Computed values

compound	symmetry	case	method	remark	volume [A^3/atom]
Zr8SiGe3	P422	-	MACE-MPA-0 (machine-learned potential)	-	20.0
GeGaSbS	P3m1	-	r²SCAN+D3(BJ)	-	25.8
Ag2TeI4	I4/m	-1.6% biaxial strain in the (100) plane	MACE-MPA-0 (machine-learned potential)	-	39.1
GaTa6Si	Pm-3	-	SG4	-	16.7
iodine trifluoride (IF3)	Cmc21	-	PET-MAD-S 1.6+D3(BJ) (machine-learned potential)	doubtful: it relaxed to a cell whose proportions differ from the given one's by over 8%	16.9
Sr2CaSnTeSe3	Pm	-	DFT-PBEsol	-	29.4
L12 Ni3Pt	Pm-3m	+1% biaxial strain in the (110) plane	MEAM (force field)	-	12.1
BaGa3Sn	I4mm	-	DFT-r2SCAN	-	24.9